{"compound": "SrHfO3–LaScO3 heterointerface on a (001) KNbO3 substrate", "method": "a dielectric-dependent hybrid + SOC", "VBO (SrHfO3 relative to LaScO3) [eV]": -0.540, "computed bandgap of SrHfO3 [eV]": 6.32, "computed bandgap of LaScO3 [eV]": 6.20}
{"compound": "LaInO3–BaTiO3 heterointerface on a (001) PrScO3 substrate", "method": "a dielectric-dependent hybrid + SOC", "VBO (LaInO3 relative to BaTiO3) [eV]": -0.129, "computed bandgap of LaInO3 [eV]": 4.90, "computed bandgap of BaTiO3 [eV]": 3.13}
{"compound": "β-AlGaO3–β-Al1.25Ga0.75O3 heterointerface on a (001) β-AlIn0.25Ga0.75O3 substrate", "method": "a dielectric-dependent hybrid + SOC", "remark": "this method failed a lab check: barrier for holes", "VBO (β-AlGaO3 relative to β-Al1.25Ga0.75O3) [eV]": 0.0982}
{"compound": "Al0.1875Ga0.8125N/In0.125Al0.125Ga0.75N on Al0.1875Ga0.8125N(10−10)", "method": "HSE06 + SOC", "remark": "this method failed a lab check: barrier for holes", "VBO (Al0.1875Ga0.8125N relative to In0.125Al0.125Ga0.75N) [eV]": -0.200}
{"compound": "InAs–CdSe heterointerface on a (110) InAs substrate", "method": "HSE06 + SOC", "VBO (InAs relative to CdSe) [eV]": 0.800, "computed bandgap of InAs [eV]": 0.300, "computed bandgap of CdSe [eV]": 1.38}
{"compound": "β-Al0.75In0.5Ga0.75O3–β-Ga2O3 heterointerface on a (−201) β-Ga2O3 substrate", "method": "a dielectric-dependent hybrid + SOC", "remark": "this method failed a lab check: barrier for holes", "VBO (β-Al0.75In0.5Ga0.75O3 relative to β-Ga2O3) [eV]": 0.261}
{"compound": "β-Al0.75Ga1.25O3–β-AlIn0.25Ga0.75O3 heterointerface on a (−201) β-Al0.75Ga1.25O3 substrate", "method": "a dielectric-dependent hybrid + SOC", "remark": "this method failed a lab check: barrier for holes", "VBO (β-Al0.75Ga1.25O3 relative to β-AlIn0.25Ga0.75O3) [eV]": -0.121}
{"compound": "Cd0.125Zn0.875O–ZnO heterointerface on a (0001) Cd0.125Zn0.875O substrate", "method": "HSE06 + SOC", "remark": "this method failed a lab check: barrier for holes", "VBO (Cd0.125Zn0.875O relative to ZnO) [eV]": 0.0779}